HISS+SOC run on Ta3Ti3GeSi2 (P-62m, no. 189) finished: density of states within about 0.4 eV of the Fermi level = 0.508 states/eV per atom
DFT (PBEsol) run on lithium arsenide (Immm, no. 71) finished: mean electronic relative permittivity = 8.566, long-wavelength refractive index (mean over directions) = 2.927 [experimental value: Li3As (P63/mmc): refractive index 2.28 (at 589 nm, only one index listed)]
DFT (r2SCAN) run on γ-CuTi-type AgTi, Mn-for-Ti substitution (Mn_Ti), 1 in 16 finished: lattice constant a = 2.881 Å, lattice constant c = 8.233 Å, mean distance from the doped site to its 12 nearest neighbours = 2.855 Å, change in volume per atom = -0.319 %
DFT (PBEsol) run on Gd2AgZn (P4/mmm), (110) surface, 5.1 Å film finished: density of states within about 0.2 eV of the Fermi level = 1.900 states/eV per atom, spin polarisation near the Fermi level = -15.41 %, largest spin moment on one atom = 7.074 μB
DFT (PBEsol) run on IrZn7Cr (Imm2, no. 44) finished: density of states within about 0.4 eV of the Fermi level = 0.443 states/eV per atom, spin polarisation near the Fermi level = 3.27 %, largest spin moment on one atom = 2.540 μB, energy of mixing from CrIr8 and CrZn8 in the I4/mmm structure = -43.09 meV/atom
r²SCAN+SOC run on tetragonal YC2 (I4/mmm), Mo substituting for Y, 1 in 16 finished: substitution energy = 4.12 eV
DFT (PBEsol) run on AlNiRuNb (I-4m2, no. 119) finished: lattice constant a = 3.988 Å, lattice constant c = 6.946 Å
hybrid DFT (HSE06) run on Pb2RuSrO6 (P21/c, no. 14), (001) face, 12.4 Å film (remark: doubtful: it includes the strain energy of another functional's geometry) finished: surface energy = 0.50 J/m2
BLYP run on AlCuSeTe (Cc, no. 9) finished: hole mass (harmonic mean over directions) = 0.302 m_e
DFT (r2SCAN) run on CrWCN (P3m1), (11-20) surface, 8.4 Å film finished: density of states within about 0.2 eV of the Fermi level = 0.363 states/eV per atom
optPBE-vdW run on Au2VNb2 (I4/mmm, no. 139), neutral antisite Nb on the Au sublattice (Nb_Au), 25-atom cell, from the pure elements (remark: doubtful: it includes the strain energy of another functional's geometry) finished: formation energy = 1.00 eV
MS0 run on nickel cobalt sulfide (I41/amd, no. 141), Ga-for-Ni substitution (Ga_Ni), 1 in 4 finished: density of states within about 0.4 eV of the Fermi level = 0.497 states/eV per atom
DFT (PBEsol) run on InAu8 (C2/m, no. 12) finished: volume = 17.4 Å³/atom
DFT (r2SCAN) run on scandium monotelluride (P63/mmc, no. 194), (11-20) face, 8.1 Å film finished: mean distance to the nearest neighbour = 2.833 Å, distance between the film's outermost nuclei = 6.794 Å, shortest distance between two atoms = 2.785 Å
r²SCAN+rVV10 run on A15 AlMo3 (Pm-3n, no. 223), Co-for-Mo substitution (Co_Mo), 16.7% Co finished: density of states within about 0.4 eV of the Fermi level = 0.578 states/eV per atom, spin polarisation near the Fermi level = 3.29 %, net spin moment of the cell = 1.545 μB, largest spin moment on one atom = 1.468 μB
r²SCAN+SOC run on Zr3HfS6 (C2/m, no. 12) finished: density of states within about 0.4 eV of the Fermi level = 0.396 states/eV per atom